Calculated properties

When a (100) surface slab of CaMgGa2Al (about 11 Å thick, with germanium in place of the outermost aluminum) is calculated with r2SCAN, the vacuum work function is 3.9 eV.

We ran r2SCAN on a (10-11) surface slab of PtAg2 (roughly 11 Å in thickness, a {511} face of the cubic parent, outermost silver substituted with copper) and found that its vacuum work function is 4.8 eV.

When the (001) surface of BaCuSe2 [P4/nmm] (9.4 Å film) is calculated with rev-vdW-DF2, the vacuum work function is 4.9 eV.

We ran LDA on the Sc2RuNi (1 1 0) surface [P4/mmm] (thickness t = 6.7 Å) and found that its vacuum work function is 3.8 eV.

We ran PBEsol on the ScGa (1 0 0) surface [Cmcm] (thickness t = 11.9 Å) and found that its vacuum work function is 3.6 eV.

We ran PBEsol on the ScMo5 (1 0 0) surface [Cmmm] (thickness t = 11.1 Å) and found that its vacuum work function is 4.4 eV.

When a (100) surface slab of Ag2Sn (roughly 7 angstroms thick) is calculated with LDA, the vacuum work function is 4.6 eV.

When the AgAl (0 0 1) surface [P2_1/m] (thickness t = 6.6 Å) is calculated with HSEsol (remark: doubtful), the vacuum work function is 4.3 eV.

When the (100) surface of CaPt2GeSi [P4/nmm] (10.6 Å film) is calculated with rev-vdW-DF2, the vacuum work function is 4.3 eV.

We ran r2SCAN+rVV10 on the La2Fe2P2N (1 1 0) surface [C2/m] (thickness t = 10.4 Å) and found that its vacuum work function is 2.2 eV.

When the Y4HfRh5 (1 1 0) surface [P4/mmm] (thickness t = 4.7 Å) is calculated with PBEsol, the vacuum work function is 3.5 eV.

We ran WC on the (001) surface of AuSnSb [P213] (13.3 Å film) and found that its vacuum work function is 4.4 eV.

When the Ti3Bi (1 0 0) surface [I4/mcm] (thickness t = 10.7 Å) is calculated with BEEF-vdW, the vacuum work function is 4.1 eV.

When a 2D sheet of HfNb2Te6 [C2/m] (2-layer stack) is calculated with LDA, the vacuum work function is 5.1 eV.

When the Ta5Rh4Pd (1 0 1) surface [P4/mmm] (thickness t = 8.4 Å) is calculated with HSE03, the vacuum work function is 4.0 eV.

When the (11-20) surface of Sc4InAl [P-6m2] (7.4 Å film) is calculated with r2SCAN, the vacuum work function is 3.9 eV.